Calculations on Zr6Hf3N (#36) with rev-vdW-DF2 yield an electronic DOS in a window of about ±0.4 eV centered on the Fermi energy of 0.840 states/eV per atom.
Calculations on the (10-10) surface plane of Al4Fe3Mn2 (#164) (3.5 Å thick film) with DFT-HSE06 yield a magnetization M of 1.84 Bohr magnetons per atom.
Calculations on a Pt substitutional on Pd (Pt_Pd) (next to 1 Bi, 7 Pd and 3 Se) in BiPd4Se (#12) (1-in-16 replacement) with DFT-PBEsol yield a substitution energy E_sub of 0.45 eV.
With PBEsol+DMFT, we obtain for an ultrathin sheet of HMnCl3 (#2) (number of layers: 2) (remark: not the ground state) a largest local d moment surviving at long times in the paramagnet of 4.869 μ_B and an instantaneous d-shell moment (maximum over sites) of 4.882 μ_B.
Calculations on a Hg substitutional on In (Hg_In) (site 2 of 4) in Ga2In4AsSb5 (#156) (1-in-12 replacement) with PBEsol+D3(BJ) (remark: doubtful) yield a net spin magnetization integrated over the cell of 0.334 μ_B and a largest on-site spin moment of 0.027 μ_B.
Calculations on SnPd2Sc2 (#166) with SCAN+rVV10 yield an electronic DOS in a window of about ±0.4 eV centered on the Fermi energy of 0.299 states/eV per atom.
Calculations on Sn4Nb2S6Se5Cl (#8) (near configuration) with DFT (LDA) (remark: doubtful: the average over energy may be far from the value at the Fermi level itself, and can even change the other way) yield an electronic DOS in a window of about ±0.4 eV centered on the Fermi energy of 0.199 states/eV per atom.
Calculations on Hf substituting for Ti (site 2 of 2) in Ti2MoAl5 (P4/mmm) (1 in 8) with DFT-HSE06 yield an electronic DOS in a window of about ±0.4 eV centered on the Fermi energy of 0.396 states/eV per atom.
With DFT-r2SCAN, we obtain for zirconium(IV) selenide (#129) a unit-cell edge length a of 4.301 Å and a cell parameter along the c axis of 7.077 Å.
Calculations on Ni substituting for Rh in CsCl-type RhIn (Pm-3m) (6.25% Ni) with HSE12s yield an electronic DOS in a window of about ±0.4 eV centered on the Fermi energy of 0.408 states/eV per atom.
Calculations on the (010) surface plane of iron diantimonide (#58) (9.7 Å thick film) with DFT-PBEsol yield a magnetization M of 0.42 Bohr magnetons per atom.
Calculations on MnHgF6 (#148) with DFT-PBEsol yield a calculated largest energy gap near the Fermi level of 1.801 eV and a calculated energy gap between occupied and unoccupied states of 1.801 eV.
Calculations on a Ge substitutional on Si (Ge_Si) in CoRhSrSi2 (#119) (1-in-10 replacement) with DFT-PBEsol yield an electronic DOS in a window of about ±0.4 eV centered on the Fermi energy of 0.451 states/eV per atom.
With DFT-PBEsol, we obtain for a neutral Se-on-Sn antisite (site 2 of 2) in Pb3Sn2SeTe4 (Cm) (30-atom cell, from the pure elements) an E_form of 1.59 eV.
Calculations on a neutral S vacancy defect (Vac_S) (site 1 of 5) in ordered CdS0.875Se0.125 (#25) (32-atom cell, μ_i = μ_i(pure element)) with DFT-PBEsol yield an E_form of 2.98 eV.
Calculations on a Bi substitutional on S (Bi_S) (site 1 of 4) in ordered Cd0.5Zn0.5S0.5Se0.5 (#6) (x_Bi = 12.5%) with DD-PBE0 yield a calculated energy gap between occupied and unoccupied states of 0.000 eV, a net spin magnetization integrated over the cell of 1 μ_B and a largest on-site spin moment of 0.248 μ_B.